Simulation summary

| Compound | Case | Functional | Remark | Thermochemical reaction threshold ΔE(0 K) [eV] |
|---|---|---|---|---|
| the gas-phase dissociative ionization e⁻ + SbCl2(NMe2) → SbCl2 + NMe2⁺ (rearranged) + 2 e⁻ | - | B2GP-PLYP-D3(BJ)//ωB97X-D3(BJ) | not checked against measurements | 8.17 |
| the gas-phase ion-pair formation e⁻ + La(NMe2)2(OH) → La(NMe2)(OH)⁺ + NMe2⁻ + e⁻ | - | PBE0-D3(BJ)//ωB97X-D3(BJ) | not checked against measurements | 7.52 |
| gas-phase dissociative electron attachment e⁻ + SiCl3(hmds) → SiCl2(hmds) + Cl⁻ | hmds: bis(trimethylsilyl)amido | PBE0-D3(BJ)//ωB97X-D3(BJ) | not checked against measurements | 1.02 |
| gas-phase dissociative electron attachment e⁻ + CrCp(CO)2(NO) → CrCp(CO)2 + NO⁻ | - | ωB97M-V//ωB97X-D3(BJ) | not checked against measurements; the double hybrid and the other functionals disagree | 2.00 |
| gas-phase ion-pair process e⁻ + ZrCl3(O2CH) → ZrCl3⁺ + O2CH⁻ + e⁻ | - | CCSD(T)//ωB97X-D3(BJ) | not checked against measurements | 9.76 |
| gas-phase dissociative electron attachment e⁻ + Zr(OMe)4(OMe2) → Zr(OMe)3(OMe2) + OCH3⁻ | - | B2GP-PLYP-D3(BJ)//ωB97X-D3(BJ) | not checked against measurements | 3.43 |
| the gas-phase ion-pair formation e⁻ + Nb(SiMe3)Cl4 → NbCl4⁻ + SiMe3⁺ + e⁻ | - | r2SCAN-D4//ωB97X-D3(BJ) | not checked against measurements | 5.41 |
| gas-phase ion-pair formation e⁻ + BMe2(CH2SiMe3) → BMe2⁺ + CH2SiMe3⁻ + e⁻ | - | ωB97M-V//ωB97X-D3(BJ) | not checked against measurements | 9.57 |
| gas-phase dissociative electron attachment e⁻ + Ti(NHMe)(NMe2)3 → Ti(NHMe)(NMe2)2 + NMe2⁻ | - | PBE0-D3(BJ)//ωB97X-D3(BJ) | not checked against measurements | 2.82 |
| gas-phase dissociative electron attachment e⁻ + Ni(dmae)2 → Ni(dmae)⁻ + dmae | dmae: 2-dimethylaminoethoxo | ωB97M-V//ωB97X-D3(BJ) | not checked against measurements; a ground state's spin is unsure | 4.22 |
| gas-phase ion-pair formation e⁻ + LaCp2(SH) → LaCp2⁺ + SH⁻ + e⁻ | - | B2GP-PLYP-D3(BJ)//ωB97X-D3(BJ) | not checked against measurements | 6.53 |
| gas-phase dissociative ionization e⁻ + CrCp(CO)2(NO) → Cr(CO)2(NO) + Cp⁺ + 2 e⁻ | - | PBE0-D3(BJ)//ωB97X-D3(BJ) | not checked against measurements; the double hybrid and the other functionals disagree | 12.50 |
| Cl atom elimination from TaCl5(NH3) upon gas-phase electron capture to leave the TaCl4(NH3)⁻ anion | - | CCSD(T)//ωB97X-D3(BJ) | not checked against measurements | 2.18 |
| the gas-phase ion-pair formation e⁻ + BMe3(SMe2) → BMe2(SMe2)⁺ + CH3⁻ + e⁻ | - | ωB97M-V//ωB97X-D3(BJ) | not checked against measurements | 8.59 |
| gas-phase dissociative ionization e⁻ + InCl2(iPr-amd) → InCl(iPr-amd) + Cl⁺ + 2 e⁻ | iPr-amd: N,N'-diisopropylacetamidinato | ωB97M-V//ωB97X-D3(BJ) | not checked against measurements | 17.10 |
| gas-phase ion-pair formation e⁻ + Ta(OEt)2 → Ta(OEt)⁺ + OEt⁻ + e⁻ | - | CCSD(T)//ωB97X-D3(BJ) | not checked against measurements; a ground state's spin is unsure | 10.36 |